Compound, System, Theory, Remark, ⁶⁷Zn quadrupole coupling constant (C_Q) [MHz]
amorphous InGaZnO4 quenched at 270 K/ps, "Zn atom (bonded to 4 O; to 5 O without the defect; 3.49 Å from the defect) at interstitial H (charge -1; as a hydroxyl; nearest metals Ga at 2.4 Å, In at 2.6 Å, In at 2.6 Å, Zn at 3.0 Å and Ga at 3.2 Å)", LAK on r2SCAN geometries, "such values missed their lab check; a learned potential made the glass; it may ionize in a larger cell; metals trap two of the electrons, and in HSE06 such forms are almost never as stable as charge +1; includes a lasting rearrangement of the glass", 35.6
amorphous In-Zn oxide (In:Zn = 1:3), "Zn atom (bonded to 4 O; 3.74 Å from the defect) at interstitial H (charge -1; as a hydroxyl; nearest metals Zn at 2.3 Å, Zn at 2.5 Å, Zn at 2.6 Å, In at 2.7 Å and Zn at 3.0 Å)", HSE06 on r2SCAN geometries, "such values missed their lab check; a learned potential made the glass; it may ionize in a larger cell; metals trap two of the electrons, and in HSE06 such forms are almost never as stable as charge +1", -19.4